r2SCAN gives trigonal hafnium titanium carbide (HfTi2C2) (P3m1, No. 156) (remark: doubtful: it includes the strain energy of another functional's geometry) a formation energy from the elements of -0.84 eV atom⁻¹. r2SCAN predicts that Mo3Rh4Co (Cmm2) has a formation energy from the elements of 0.00 eV atom⁻¹. vdW-DF-cx predicts that monoclinic InGaAl4P2As4 (C2/m, No. 12) (remark: doubtful: it includes the strain energy of another functional's geometry) has a formation energy from the elements of -0.22 eV atom⁻¹. r²SCAN+rVV10 gives tetragonal carbon diselenide (P42/mnm, No. 136) (started as P41212) a formation energy from the elements of 0.69 eV atom⁻¹. PET-OMAD-S (machine-learned potential) gives monoclinic PbHgSSe (P2/m, No. 10) a formation energy from the elements of -0.28 eV atom⁻¹. MACE-MPA-0 (machine-learned potential) gives monoclinic Ba2GeO2S2 (P21/m, No. 11) a formation energy from the elements of -2.01 eV atom⁻¹. rMS-RPBEl predicts that orthorhombic zirconium aluminum germanide (ZrAlGe) (Cmcm, No. 63) has a formation energy from the elements of -0.60 eV atom⁻¹. r2SCAN predicts that triclinic tantalum niobium tin sulfide (Ta3NbSn2S12) (P1, No. 1) (remark: doubtful: it includes the strain energy of another functional's geometry) has a formation energy from the elements of -0.81 eV atom⁻¹.